Computed values

Task: estimate the r2SCAN+rVV10 result for monoclinic Zr₂WTiTe₈ (No. 12) ((100) biaxial strain, ε_∥ = -4.5%, ε_⊥ = 0).
Answer: density of states N(E) averaged over approximately E_F ± 0.4 eV 0.506 states/eV per atom, energy difference ΔE with respect to the unstrained lattice 43.68 meV/atom and mean in-plane stress σ_∥ (positive = tensile) -5.907 GPa

Task: estimate the HISS+SOC result for TaS2 (P42/mnm).
Answer: density of states N(E) averaged over approximately E_F ± 0.2 eV 0.406 states/eV per atom

Q: What does r²SCAN give for hexagonal TaNbCo₄ (No. 187)?
A: The ρ is 10.86 g/cm³, the mean nearest-neighbour (NN) spacing is 2.507 Å, the lattice parameter along the a axis is 4.784 Å and the c lattice constant is 15.72 Å.

Q: What does PBEsol+SOC give for hexagonal CaIr₅ (No. 191) (cell parameters taken from CaCo₅)?
A: The density of states N(E) averaged over approximately E_F ± 0.2 eV is 0.942 states/eV per atom.

Q: What does SCAN give for Au4MnTe4 (I-42m)?
A: The calculated E_gap is 0.0 eV.

Task: estimate the r²SCAN result for KYbBr3 (Pm-3m) (+0.75% biaxial strain in the (111) plane) (remark: 4f levels left out).
Answer: energy difference ΔE with respect to the unstrained lattice 0.390 meV/atom and mean in-plane stress σ_∥ (positive = tensile) 0.253 GPa

Task: estimate the RPA@r2SCAN result for rhombohedral MoInO₂ (No. 166).
Answer: formation energy -1.3 eV/atom

Q: What does GGA-PBEsol give for orthorhombic AgCu₃ (No. 59) (remark: without LO-TO splitting)?
A: The highest-frequency Γ mode without LO–TO splitting is 249 cm^-1.